crystal  space group  case  functional  result
CrN₂Zr  P4/mmm  -  PBEsol  formation energy -1.18 eV/atom
Cu₃Ni  Pm3̄m  -  PW91  longitudinal speed of sound in a polycrystal 5.049 km/s; transverse speed of sound in a polycrystal 2.393 km/s; elastic Debye temperature 355.0 K
ScNiO3  Pnma  -  r²SCAN  net magnetic moment 0.60 μB/atom
AuCu₇In₄  P2/m  -  PBEsol  density of states within about 0.4 eV of the Fermi level 0.233 states/eV per atom
InGa4As4Sb  R3m  -  PBEsol  formation energy -0.22 eV/atom
Li2TiGeO5  P4/nmm  at 10 GPa  PBEsol  hole mass (harmonic mean over directions) 1.408 m_e
In2AlAs2Sb  P3m1  at 2 GPa  LDA  theoretical band gap 0.00 eV
C₄Si₃Ti  Pm  at 3 GPa  PBEsol  density of states within about 0.2 eV of the Fermi level 0.288 states/eV per atom
ordered Sn₀.₂Si₀.₈C  P3m1  -0.75% equibiaxial strain in (0001)  r²SCAN  mean electron effective mass 0.33 m_e
MnN  P63mc  -  PBE  net magnetic moment 0.72 μB/atom
AuLi₂Pd  Fm3̄m  -  PET-MAD-S 1.6 (machine-learned potential)  lowest optical phonon at the zone centre (negative if imaginary) 117.6 cm⁻¹
GeHf₂Nb₂Si₃  Pm  -  PBEsol  density of states within about 0.2 eV of the Fermi level 0.500 states/eV per atom